Computed values

HSE06 at r2SCAN's lattice predicts that the Be-Li pair (Be_Ga–Li_i) in beta-Ga2O3 (charge 0, at a 4-fold site of Ga, Cs symmetry, local vibrational mode: the 2nd highest of 2, shared by the defect's Li and Be) (remark: its lab check passed, but had no case like this) has a harmonic vibrational frequency of 904 cm-1.
rev-vdW-DF2 gives an ordered monolayer of the phosphonic acid C6H6F9O3P (R-PO(OH)2 → RPO3H* + H*, R = 1H,1H,2H,2H-perfluorohexyl, H* on a surface anion) on bare (10-10) surface of AlN (2.59 molecules/nm², 2 per cell) (remark: this kind of calculation missed its lab check; such changes were mostly too negative; protons moved, so the layer isn't quite the equation's product) a surface-dipole contribution to the work function change on coating (vacuum-level step, no band bending) of 2.17 eV.
r2SCAN ΔSCF on r2SCAN+rVV10 geometries predicts that a surface Zn atom (bonded to 4 O; 1.2 Å below the adsorbate-free surface's top heavy atom; one of 2 alike) beside intact adsorbed ClF3 on (0001) face of wurtzite-structure ZnO after hydroxylation, carrying 5.6 OH bridges per nm² (adsorbate coverage of 0.92 per nm²) (remark: its lab check passed, but had no case like this; the slab has an unscreened polarization field; partly dissociated, with a bond stretched by over 18%; at best metastable, as a reacted form is lower; a bond of the surface opens) has a relaxation contribution to the Zn 2p3/2 chemical shift with respect to the substrate peak of 0.29 eV.
rev-vdW-DF2 gives the reaction 5 Ti(C6H6)2(g) + 9 SiH2Cl2(g) → Ti5Si3(s) + 10 C6H6(g) + 6 SiHCl3(g) + 6 H2(g) (remark: this method missed its lab check, putting depositions too far uphill) an electronic energy of reaction of -6.43 eV, a free energy of reaction, ΔGr, at 200 °C and a partial pressure of 1 bar for each gas of -10.88 eV, a free energy of reaction, ΔGr, at 300 °C and a partial pressure of 1 bar for each gas of -11.78 eV and a free energy of reaction, ΔGr, at 400 °C and a partial pressure of 1 bar for each gas of -12.67 eV.
BEEF-vdW on rev-vdW-DF2 geometries gives an ordered monolayer of the phosphonic acid C6H6F9O3P (R-PO(OH)2 → RPO3H* + ½ H2, R = 1H,1H,2H,2H-perfluorohexyl) on bare Rh(111) surface (2.68 molecules/nm², 1 per cell) (remark: not checked against measurements) a ΔE_rxn per molecule (vs uncoated surface + gas, negative if favourable) of -1.37 eV and a work function of the unfunctionalized surface of 5.36 eV.
DD-PBE0 on HSE06 geometries predicts that a substitutional Mn impurity at the Ti site (MnTi) in rutile TiO2 (charge -2, spin 5/2, about D2h symmetry) has a summed spin population Σρ(Mn) of 4.42 electrons, a summed spin population Σρ(O) of 0.22 electrons and a summed spin population Σρ(Ti) of 0.36 electrons.
rev-vdW-DF2 predicts that an ordered monolayer of the alkyne C6H10 (R-C≡CH → RCC* + ½ H2, R = butyl) on bare Pt(111) (3.75 molecules per nm², 1 per cell) has a no. of gauche bonds in tails of 0 per cell, an avg. no. of bonds to substrate of 4 per molecule and an average distance from the adsorbate's C to the surface Pt atoms it is bonded to of 2.08 Å.
LAK on r2SCAN geometries gives an O atom (bonded to 2 In and 1 Ga; 3.68 Å from the defect) at interstitial H (charge +1; as a hydroxyl; nearest metals Zn at 2.4 Å, In at 2.6 Å, In at 2.7 Å, Zn at 2.9 Å and Zn at 3.0 Å) in amorphous indium gallium zinc oxide with an atomic ratio of In:Ga:Zn = 1:1:2 (remark: such values missed their lab check; a learned potential made the glass; the sign means little, as η is near 1) a ¹⁷O C_Q of -3.64 MHz.
PBE0-D3(BJ)/SMD//B3LYP-D4 with no outer waters predicts that the aqueous conversion of [Hg(NO3)(OH)(H2O)2] (distorted seesaw, singlet, ligand bound by 1 O) to [Hg(NO3)(OH)(H2O)] (T-shaped, singlet, ligand bound by 1 O) (balanced by liquid water; ligand, in any protonation state: nitrate) (remark: not checked against measurements) has a standard free energy change ΔG° at 25 °C of -7.8 kJ/mol.
r2SCAN+rVV10//rev-vdW-DF2 gives the reaction CH3CH(CH3)OH* → CH3CH(CH2)OH* + H* on Mo(110) precovered with 10.7 F per nm² (1.12 nm² cell) (remark: the same calculation in rev-vdW-DF2 missed its lab check on clean surfaces' barriers; the layer has a lower arrangement that the search missed; the layer rearranges into a higher form than its reference, and a lower one may exist) an activation energy from the adsorbed reactant of 1.21 eV and a TS energy shift, covered minus clean surface, gas-referenced of 0.17 eV.
RPBE on r2SCAN geometries gives Zr on Al's site in Mo3Al in Pm-3n (rich limits set by the pure elements or spontaneous vacancies, ignoring other compounds) (remark: not checked against measurements) a solution energy of Zr under Mo-rich conditions, relative to bulk Zr of 0.99 eV and a solution energy of Zr under Al-rich conditions, relative to bulk Zr of 1.91 eV.
PBEsol ΔSCF on HSE06 geometries predicts that an O atom (bonded to 1 H at 0.97 Å and 2 Hf at 2.03 to 2.18 Å; bonded to the added H; 0.1 Å into the monoclinic HfO2 from the interface) at an O vacancy with added 2 H (charge +4; 0.5 Å into the amorphous SiO2 from the interface) in a stack of monoclinic HfO2(001) on amorphous SiO2 (remark: atoms' shifts narrowly missed their lab check; one small model of the interface; atoms move off their sites; the passivant doesn't stay bonded at the defect) has an O 1s XPS chemical shift from the mean line inside the monoclinic HfO2 layer of the defect-free stack of 2.68 eV, an O 1s binding energy shift due to initial-state effects, taking as reference the mean line inside the defect-free monoclinic HfO2 layer of 1.79 eV and a core-hole screening contribution to the O 1s binding energy shift, referenced to the average over interior sites of defect-free m-HfO2 of 0.89 eV.